First-principles data

Al(C₂H₅)₃* → Al(C₂H₅)₂* + C₂H₅* on CH₂CHCH₂-precovered (2.9 nm⁻²) Al/Ir-terminated IrAl(110), slab cell with a surface area of 1.02 nm² by optB88-vdW//rev-vdW-DF2 (remark: the same calculation in rev-vdW-DF2 missed its lab check on clean surfaces' barriers; the barrier may be too high, as the path starts above the reactants' lowest state; the layer rearranges into a higher form than its reference, and a lower one may exist; no saddle was found on the path) => energy of the proposed path's top relative to the gas-phase reactant 0.11 eV
TaCl₅* dissociation to TaCl₄* + Cl* over Al-precovered, Al-terminated Al₃Ta(110) (17.2 adatoms/nm²), slab cell with a surface area of 1.4 nm² by RPBE//rev-vdW-DF2 (remark: no saddle was found on the path) => energy of the proposed path's top relative to the gas-phase reactant 0.64 eV, energy of the proposed path's top less that on the clean surface, both relative to the gas 1.25 eV
N₂O(ads) → N₂(ads) + O(ads) on Mo(110) at a N(CH₃)₂ precoverage of 4.5 nm⁻², slab cell with a surface area of 1.12 nm² by rev-vdW-DF2 (remark: this method missed its lab check on clean surfaces' barriers; the barrier may be far too high, as the path may not begin at the reactant's lowest pose; the barrier may be far too high, as the top wasn't joined to the reactant; any barrier to entering the layer is left out; no saddle, as the path falls straight to the products) => energy of the proposed path's top relative to the gas-phase reactant -2.00 eV
AlI₃(ads) → AlI₂(ads) + I(ads) on Me-amd-precovered (3.0 nm⁻²) Al/Ni-terminated NiAl(110), 1.64 nm² cell, Me-amd: N,N'-dimethylacetamidinate by RPBE//rev-vdW-DF2 (remark: any barrier to entering the layer is left out; no saddle, as the path falls straight to the products) => energy of the proposed path's top relative to the gas-phase reactant 3.11 eV